Calculated properties

non-crystalline Ga-Zn oxide of metal composition Ga:Zn = 2:1, H atom (neighbours Zn at 1.71 Å (which has 3 O), Ga at 1.84 Å (3 O); nearest O at 2.47 and 2.51 Å) at an O vacancy holding one H (charge 0; as H on metal; the missing O was bonded to 2 Ga and 2 Zn; nearest metals Ga at 1.9 Å, Zn at 2.1 Å, Ga at 2.1 Å, Zn at 3.2 Å and Ga at 3.2 Å) by r²SCAN (remark: a learned potential made the glass; this form is never the stable one in HSE06) → site-projected s spin magnetisation (PAW sphere) 0.024 electrons
amorphous InGaZnO4 of low density (4.75 g/cm³), O atom (neighbours Zn at 1.92 Å (which has 4 O), Zn at 1.95 Å (4 O), In at 2.04 Å (2 O); 3.54 Å from the defect) at an O vacancy holding one H (charge 0; as H on metal; the missing O was bonded to 2 In and 1 Ga; nearest metals Ga at 1.8 Å, In at 2.0 Å, In at 3.0 Å, Zn at 3.1 Å and In at 3.8 Å) by LAK on r2SCAN geometries (remark: a learned potential made the glass; this form is never the stable one in HSE06) → site-projected s spin magnetisation (PAW sphere) 0.008 electrons, p-orbital spin population in the atom's PAW sphere 0.122 electrons
a-In–Ga–Zn–O with cation ratio In:Ga:Zn = 1:3:2, H atom (neighbours Zn at 1.66 Å (which has 3 O), Ga at 1.69 Å (3 O); nearest O at 2.58 and 2.79 Å) at an O vacancy holding one H (charge 0; as H on metal; the missing O was bonded to 2 Ga and 1 Zn; nearest metals Ga at 1.7 Å, Ga at 1.8 Å, Zn at 2.0 Å, Ga at 3.5 Å and Zn at 3.6 Å) by r²SCAN (remark: a learned potential made the glass; this form is never the stable one in HSE06) → site-projected s spin magnetisation (PAW sphere) 0.051 electrons
non-crystalline In-Zn oxide of metal composition In:Zn = 1:5, O atom (neighbours Zn at 1.97 Å (which has 4 O), Zn at 1.97 Å (4 O), Zn at 1.98 Å (4 O), Zn at 2.02 Å (4 O); 2.38 Å from the defect) at interstitial H (charge 0; as H on metal; nearest metals Zn at 1.7 Å, Zn at 1.7 Å, Zn at 2.6 Å, Zn at 2.8 Å and Zn at 2.9 Å) by LAK on r2SCAN geometries (remark: a learned potential made the glass; this form is never the stable one in HSE06) → site-projected s spin magnetisation (PAW sphere) 0.006 electrons, p-orbital spin population in the atom's PAW sphere 0.114 electrons